First-principles data

Hdmpd adsorbed on Ru(0001), Hdmpd: 2,4-dimethyl-1,3-pentadiene
functional: rev-vdW-DF2
shortest bond from adsorbate C to surface Ru: 2.13 Å
C-H bond length within the adsorbate: 1.14 Å
longest C-C bond length within the adsorbate: 1.52 Å

V_S in free-standing phosphorene-like (puckered) monolayer GeS
functional: r2SCAN+rVV10
remark: an unsure charge correction; such values missed their lab check
transition level above valence band (+2/+1): -0.75 eV
transition level below conduction band (+2/+1): 2.73 eV
transition level relative to the vacuum level (+2/+1): -6.08 eV
transition level above valence band (-1/-2): 2.41 eV
transition level below conduction band (-1/-2): -0.42 eV
transition level relative to the vacuum level (-1/-2): -2.93 eV